First-principles data

| Crystal | Symmetry | Method | Energy of mixing from HfZr2CN2 and HfTi2CN2 in the I4mm structure [meV/atom] |
|---|---|---|---|
| Hf₂Zr₃TiC₂N₄ | Amm2 | GGA-PBE | 31.06 |